{"formula": "spinel silicon nitride", "xc": "PBE+D3(BJ)", "remark": "doubtful: it includes the strain energy of another functional's geometry", "relative total energy (P63/m phase taken as zero) [meV/atom]": 73.95}